* Ta3W2Ru(110) surface in #123, 6.8-Å-thick slab: r2SCAN+SOC DOS near EF (about ±0.2 eV) 0.905 states/eV per atom
* AgGa2Al5 in #12, neutral Ga monovacancy, 32-atom supercell: HISS DOS near EF (about ±0.4 eV) 0.302 states/eV per atom
* MoFe2Pt3 in #123: r2SCAN DOS near EF (about ±0.2 eV) 0.543 states/eV per atom, spin polarisation near the Fermi level -28.58 %, Voigt–Reuss–Hill shear modulus 117.4 GPa, aggregate Young's modulus Y (VRH) 302.7 GPa, second-order elastic constant C11 482.8 GPa, second-order elastic constant C12 77.60 GPa
* Zr3NbN3(001) surface in #63, 6.9-Å-thick slab: r2SCAN DOS near EF (about ±0.2 eV) 0.546 states/eV per atom
* Li2O in #62, Fe on the Li site (3-fold site), 1/16 substitution: HSE06 calculated HOMO-LUMO gap 2.792 eV, total magnetization of the cell 3 Bohr magnetons, largest single-site spin moment (m_max) 2.651 Bohr magnetons
* RhTeBr in P3m1: HSE06+D3(BJ) effective mass of electrons 0.82 m_e
* ordered CdS0.2Te0.8 in #8, Se on the Te site (site 4 of 4), 1/12 substitution: evGW0@r2SCAN calculated largest spacing between adjacent energy levels near the Fermi level 1.344 eV, calculated HOMO-LUMO gap 1.344 eV
* BaLaTe2 in #123, Se on the Te site (next to 4 Ba and 2 La), 1/16 substitution: MS-PBEl (remark: doubtful: it includes the strain energy of another functional's geometry) substitutional energy -0.57 eV
* RuCu, slab model of the (11-20) surface, ~8 Å thick, outermost Ru replaced by Mn: BEEF-vdW DOS near EF (about ±0.2 eV) 0.947 states/eV per atom, spin polarisation near the Fermi level 24.52 %, largest single-site spin moment (m_max) 3.823 Bohr magnetons
* Ta4CoAl(101) surface in #124, 7.8-Å-thick slab: PBEsol DOS near EF (about ±0.2 eV) 1.030 states/eV per atom
* Ti4FeRh(110) surface in #123, 6.4-Å-thick slab: vdW-DF2 calculated E_gap 0.00 eV
* HoSI in #59, atomically thin sheet, 1L: rVV10 E_vac − E_CBM 6.14 eV
* PtSi, slab model of the (100) surface, thickness: approx. 8 Å: r2SCAN electron work function 5.04 eV
* MgSc2N in #194: r2SCAN+rVV10 atomic volume 17.7 Å^3/atom
* MnAuAg in #107: HSE06 DOS near EF (about ±0.2 eV) 0.320 states/eV per atom, spin polarisation near the Fermi level -23.41 %, largest single-site spin moment (m_max) 4.416 Bohr magnetons
* Sn6Ge2Te3Se5 in #139: SG4 formation energy per atom -0.32 eV/atom